We ran DFT (r2SCAN) on YSc2Sn (P4/mmm) and found that its 4d-projected local density of states at the Fermi level per eV per yttrium atom is 0.67, its 3d-projected local density of states at the Fermi level per eV per scandium atom is 0.72, its 5s-projected local density of states at the Fermi level per eV per tin atom is 0.005 and its 5p-projected local density of states at the Fermi level per eV per tin atom is 0.17.
We ran DFT (r2SCAN) on orthorhombic Mg6PdIn5 (Cmmm, No. 65) and found that its 4d-projected local density of states at the Fermi level per eV per palladium atom is 0.16, its 5s-projected local density of states at the Fermi level per eV per indium atom is 0.10 and its 5p-projected local density of states at the Fermi level per eV per indium atom is 0.44.
We ran DFT (r2SCAN) on tetragonal Hf5Cu3 (P4/mmm, No. 123) and found that its 5d-projected local density of states at the Fermi level per eV per hafnium atom is 0.71 and its 3d-projected local density of states at the Fermi level per eV per copper atom is 0.13.
When tetragonal SrLa5Se8 (I-4, No. 82) is calculated with r2SCAN+rVV10, the 4d-projected local density of states at the Fermi level per eV per strontium atom is 0.22, the 5d-projected local density of states at the Fermi level per eV per lanthanum atom is 1.07, the 4f-projected local density of states at the Fermi level per eV per lanthanum atom is 0.37 and the 4p-projected local density of states at the Fermi level per eV per selenium atom is 0.067.
When tetragonal Sc2GaGe2 (P4/mbm, No. 127) is calculated with DFT (r2SCAN), the 3d-projected local density of states at the Fermi level per eV per scandium atom is 0.61, the 4s-projected local density of states at the Fermi level per eV per gallium atom is 0.27, the 4p-projected local density of states at the Fermi level per eV per gallium atom is 0.18, the 4s-projected local density of states at the Fermi level per eV per germanium atom is 0.063 and the 4p-projected local density of states at the Fermi level per eV per germanium atom is 0.20.
When trigonal NaCeAu2P2 (P-3m1, No. 164) is calculated with DFT (r2SCAN), the 5d-projected local density of states at the Fermi level per eV per cerium atom is 0.14, the 4f-projected local density of states at the Fermi level per eV per cerium atom is 0.062, the 5d-projected local density of states at the Fermi level per eV per gold atom is 0.019 and the 3p-projected local density of states at the Fermi level per eV per phosphorus atom is 0.045.
When hexagonal Th2Mn12P7 (P-6, No. 174) is calculated with DFT (r2SCAN), the 6d-projected local density of states at the Fermi level per eV per thorium atom is 0.48, the 5f-projected local density of states at the Fermi level per eV per thorium atom is 0.28, the 3d-projected local density of states at the Fermi level per eV per manganese atom is 0.62 and the 3p-projected local density of states at the Fermi level per eV per phosphorus atom is 0.090.
We ran r2SCAN+U on orthorhombic Ca2FeO4 (Cmce, No. 64) and found that its 3d-projected local density of states at the Fermi level per eV per calcium atom is 0.006, its 3d-projected local density of states at the Fermi level per eV per iron atom is 0.11 and its 2p-projected local density of states at the Fermi level per eV per oxygen atom is 0.078.
When orthorhombic VCr2Mn (Immm, No. 71) is calculated with DFT (r2SCAN), the 3d-projected local density of states at the Fermi level per eV per vanadium atom is 0.15, the 3d-projected local density of states at the Fermi level per eV per chromium atom is 0.070 and the 3d-projected local density of states at the Fermi level per eV per manganese atom is 0.091.
We ran DFT (r2SCAN) on monoclinic ScZrCu (C2/m, No. 12) and found that its 3d-projected local density of states at the Fermi level per eV per scandium atom is 0.90, its 4d-projected local density of states at the Fermi level per eV per zirconium atom is 0.84 and its 3d-projected local density of states at the Fermi level per eV per copper atom is 0.11.
When SrRhCuSi2 (I-4m2) is calculated with DFT (r2SCAN), the 4d-projected local density of states at the Fermi level per eV per strontium atom is 0.47, the 4d-projected local density of states at the Fermi level per eV per rhodium atom is 0.85, the 3d-projected local density of states at the Fermi level per eV per copper atom is 0.18 and the 3p-projected local density of states at the Fermi level per eV per silicon atom is 0.47.
We ran DFT (r2SCAN) on cubic Rh7Bi (Fm-3m, No. 225) and found that its 4d-projected local density of states at the Fermi level per eV per rhodium atom is 1.12, its 6s-projected local density of states at the Fermi level per eV per bismuth atom is 0.11 and its 6p-projected local density of states at the Fermi level per eV per bismuth atom is 0.056.